TiSi2 in No. 63, vacancy-mediated Sb diffusion, substituting for Si, with an Si vacancy partner, cell setting a < c < b, rich conditions bounded by the elemental phases or by spontaneous vacancy formation, other compounds neglected; PBEsol on r²SCAN geometries (remark: the same calculation in r2SCAN missed its lab check; diffusion in real samples may be far faster); diffusion activation energy at the equilibrium vacancy concentration under Ti-rich conditions: 0.43 eV; diffusion activation energy at the equilibrium vacancy concentration under Si-rich conditions: 1.44 eV
bare Si(111), with adatoms and rest atoms (2×2), surface Si atom (bonded to 3 Si, and to C of the adsorbate; 1.1 Å below the adsorbate-free surface's top heavy atom; one of 2 alike) beside reacted InMe3 (split into CH3In (on Si) and 2 × CH3 (on Si)), coverage 0.65 per nm²; HSE06 ΔSCF on r²SCAN+rVV10 geometries (remark: its lab check passed, but had no case like this; the real surface's full reconstruction is left out; other products may be lower); Si 2p3/2 BE (vs. E_vac of the adsorbate-free surface, one-point calibration to experiment): 104.16 eV; XPS chemical shift of Si 2p3/2 from the substrate component: 0.06 eV
a-Ga2O3, Ga atom (bonded to 5 O at 1.86 to 2.01 Å), pristine, quenched model 5; HSE06 on r²SCAN geometries (remark: such values missed their lab check; a learned potential made the glass); ⁷¹Ga quadrupolar coupling constant C_Q: 18.1 MHz
amorphous multicomponent oxide with In, Ga and Zn cations in a mole ratio of 2:1:3, Zn atom (bonded to 4 O; 3.84 Å from the defect) at an O vacancy holding one H (charge -1; as H on metal; the missing O was bonded to 3 In and 1 Zn; nearest metals In at 2.0 Å, In at 2.1 Å, Zn at 2.4 Å, Zn at 3.2 Å and Zn at 3.2 Å); HSE06 on r²SCAN geometries (remark: such values missed their lab check; a learned potential made the glass; it may ionize in a larger cell; metals trap two of the electrons, and in HSE06 such forms are almost never as stable as charge +1; includes a lasting rearrangement of the glass); ⁶⁷Zn quadrupolar coupling constant C_Q: 22.3 MHz